Simulation summary

Within r2SCAN+SOC, the (0001) face of Ir2RuSi2 in P-3m1 (10.2 Å film) is found to have a vacuum work function of 4.86 eV.
The (001) face of cubic dizirconium carbide in Fd-3m (7.0 Å film) was studied in DFT (LDA), where its vacuum work function equals 3.23 eV.
The (001) face of Au2Y in I4/mmm (13.4 Å film) was studied in hybrid DFT (HSE06), where its vacuum work function equals 4.64 eV.
The (0001) surface of CaIn2Bi2 in P63/mmc (9.2 Å film) was studied in r2SCAN+D3(BJ), where its vacuum work function equals 4.06 eV.
The (010) face of AlRu3Sc2 in Cmmm (6.6 Å film) was studied in r2SCAN+SOC, where its vacuum work function equals 4.39 eV.
Within optPBE-vdW, the (10-10) face of Co3SiU2 in P63/mmc (4.4 Å film) is found to have a vacuum work function of 3.66 eV.
Within HISS, the (101) surface of Ta3WMo2 in P4/mmm (9.1 Å film) is found to have a vacuum work function of 3.76 eV.
The (010) face of Ag2AlTe3 in Cc (6.6 Å film) was studied in HISS, where its vacuum work function equals 6.19 eV.
Within DFT (LDA), the (100) face of Cu2O8Ru3 in C2/m (14.1 Å film) (remark: doubtful) is found to have a vacuum work function of 5.62 eV.
The (0001) face of D019 Ir3W (4.4 Å film) was studied in optB88-vdW, where its vacuum work function equals 5.45 eV.
Within BEEF-vdW, the (110) face of GaMgNiRu in F-43m (10.5 Å film) is found to have a vacuum work function of 4.47 eV.
Within r2SCAN+SOC, the (100) face of BaGa2Si2 in Cmcm (8.5 Å film) is found to have a vacuum work function of 3.31 eV.
Within HSEsol, the (110) face of AsBiCa2 in P4/mmm (5.0 Å film) is found to have a vacuum work function of 3.79 eV.
The (010) surface of Ag5SnSe6 in C2/m (11.6 Å film) was studied in DFT (LDA), where its vacuum work function equals 5.16 eV.
The (100) face of Ag4Ge2Sr in Cmmm (6.6 Å film) was studied in DFT (r2SCAN), where its vacuum work function equals 3.92 eV.
The (100) face of GeNiPt5Si2 in I-4m2 (7.8 Å film) was studied in vdW-DF2, where its vacuum work function equals 5.24 eV.
The (11-20) face of CaHg2 in P6/mmm (4.9 Å film) was studied in r2SCAN+D3(BJ)-ATM+SOC, where its vacuum work function equals 3.58 eV.
The (110) face of CuPt4 in I4/m (4.3 Å film) was studied in DFT (r2SCAN), where its vacuum work function equals 5.56 eV.
Within MS-B86bl, the (11-20) face of ordered Zr0.5Ti0.5As in R3m (7.3 Å film) is found to have a vacuum work function of 3.95 eV.
The (100) face of AuCuZr in I4mm (8.5 Å film) was studied in r2SCAN+SOC, where its vacuum work function equals 3.96 eV.
Within DFT (r2SCAN), the (110) face of GaHf5Mn4 in P4/mmm (8.9 Å film) (remark: doubtful: the cells may differ in a second way, such as a distortion that only some of them made, so their differences needn't come from the stated change) is found to have a vacuum work function of 4.29 eV.
Within DFT (r2SCAN), the (110) face of RuTaTiW in P4mm (17.7 Å film) is found to have a vacuum work function of 4.59 eV.
The (100) face of MoNb6 in C2/m (5.1 Å film) was studied in DFT (LDA), where its vacuum work function equals 3.82 eV.
The (110) face of Hf3Mg5 in P4/mmm (6.6 Å film) was studied in MS0, where its vacuum work function equals 3.53 eV.
The (001) surface of WGe2 in Pnma (12.8 Å film) was studied in DFT (r2SCAN), where its vacuum work function equals 4.07 eV.
Within hybrid DFT (HSE06), the (010) face of BaPtZn3 in Cmc21 (18.0 Å film) (remark: doubtful: the cells may differ in a second way, such as a distortion that only some of them made, so their differences needn't come from the stated change) is found to have a vacuum work function of 2.75 eV.
V_Ag⁰ in a sheet of Ag2Br6Mo (36-atom cell) was studied in DFT (r2SCAN), where its vacuum work function equals 6.37 eV.
Within hybrid DFT (HSE06), the (11-20) face of AgAl2Cu3 in P3m1 (8.2 Å film) is found to have a vacuum work function of 4.39 eV.
Within r2SCAN+D3(BJ)-ATM, the (010) surface of V3Mo2Ru in Cmmm (6.4 Å film) is found to have a vacuum work function of 4.72 eV.
Within hybrid DFT (HSE06), the (010) face of CGe3 in Imm2 (11.8 Å film) (remark: doubtful) is found to have a vacuum work function of 4.68 eV.
The (11-20) face of Ag2Cu2In in R-3m (10.1 Å film) was studied in r2SCAN+D4, where its vacuum work function equals 4.15 eV.
The (101) face of FeRhTa4 in P4/mcc (7.8 Å film) was studied in hybrid DFT (HSE06), where its vacuum work function equals 4.30 eV.